Simulation summary

formula; symmetry; system; measured; method; remark; result
LaCu2Zn4; I4/mmm; -; -; MACE-MPA-0 (machine-learned potential); -; "elastic constant C44 30.21 GPa; Poisson's ratio (Hill average) 0.316; longitudinal speed of sound in a polycrystal 4.001 km/s; transverse speed of sound in a polycrystal 2.076 km/s; elastic Debye temperature 270.6 K"
Ag8Y; I4/mmm; (110)-oriented surface, 12.4 Å thin film; -; SCAN+rVV10; doubtful: it includes the strain energy of another functional's geometry; surface energy 1.15 J/m²
In2Al3GaP4As2; C2; -; -; r2SCAN; -; formation energy -0.54 eV per atom
Mo2Ta2Se5Te3; P3m1; P atom occupying a Te lattice site (site 1 of 3), 1 of 9 replaced; -; r²SCAN+rVV10; -; "density of states within about 0.4 eV of the Fermi level 0.321 states/eV per atom; spin polarisation near the Fermi level 6.09 %; net spin moment of the cell 3.971 μB; largest spin moment on one atom 0.425 μB"
CuGaTe2 (copper gallium ditelluride); P3m1; -; CuGaTe2 (I-42d): formation enthalpy -168.2 kJ/mol; PET-OMat-S (machine-learned potential); -; formation energy -0.23 eV per atom
Ir2NdGe2; P4/nmm; -; -; HSE06; -; net magnetic moment 0.66 μB per atom
Al2Au2U; Cmme; (110)-oriented surface, 4.3 Å thin film; -; PBEsol; not the ground state; surface energy 1.40 J/m²
Ga6ZnCa2; C2/m; (110)-oriented surface, 15.1 Å thin film; -; PBEsol; -; density of states within about 0.2 eV of the Fermi level 0.369 states/eV per atom